DFT results

Task: estimate the HSE06 ΔSCF on r2SCAN+rVV10 geometries result for a Br atom (bonded to Zr; one of 4 alike) of intact adsorbed ZrBr4 on α-cristobalite SiO$_{2}$(101) surface with 4.9 single silanol groups per nm² (areal coverage of 0.61 per square nanometer) (remark: not checked against measurements).
Answer: core-level Br 3d5/2 binding-energy shift (relative to Br bonded to Zr in gaseous ZrBr4) -1.46 eV

Task: estimate the HSE06 ΔSCF on r2SCAN+rVV10 geometries result for a Br atom (bonded to Hf of the surface; accepting an H bond from O) of reacted HfBr4 (split into Br3Hf (on Hf and O) and Br (on Hf)) on hydroxylated m-HfO$_{2}$($\bar{1}$11) slab with 2.3 singly coordinated and 2.3 bridge-bonded OH groups per nm² of surface (areal coverage of 0.76 per square nanometer) (remark: not checked against measurements; other products may be lower).
Answer: core-level Br 3d5/2 binding-energy shift (relative to Br bonded to Hf in gaseous HfBr4) -3.17 eV

Q: What does r2SCAN ΔSCF on r2SCAN+rVV10 geometries give for a Br atom (bonded to Al, and to 2 Cu of the surface) of intact adsorbed AlBr3 on adsorbate-free Cu (111) facet (areal coverage of 1.14 per square nanometer) (remark: not checked against measurements)?
A: The core-level Br 3d5/2 binding-energy shift (relative to Br bonded to Al in gaseous AlBr3, after adding the adsorbate-free surface's work function) is -2.59 eV, the initial-state part of the Br 3d5/2 shift (relative to Br bonded to Al in gaseous AlBr3, after adding the adsorbate-free surface's work function) is 0.35 eV and the final-state (screening) part of the Br 3d5/2 shift (relative to Br bonded to Al in gaseous AlBr3, after adding the adsorbate-free surface's work function) is -2.94 eV.

Q: What does r2SCAN ΔSCF on r2SCAN+rVV10 geometries give for a Br atom (bonded to Hf, and to Ru of the surface; one of 2 alike) of intact adsorbed HfBr4 on adsorbate-free Ru (0001) facet (areal coverage of 0.99 per square nanometer) (remark: not checked against measurements)?
A: The core-level Br 3d5/2 binding-energy shift (relative to Br bonded to Hf in gaseous HfBr4, after adding the adsorbate-free surface's work function) is -1.86 eV, the initial-state part of the Br 3d5/2 shift (relative to Br bonded to Hf in gaseous HfBr4, after adding the adsorbate-free surface's work function) is 0.56 eV and the final-state (screening) part of the Br 3d5/2 shift (relative to Br bonded to Hf in gaseous HfBr4, after adding the adsorbate-free surface's work function) is -2.42 eV.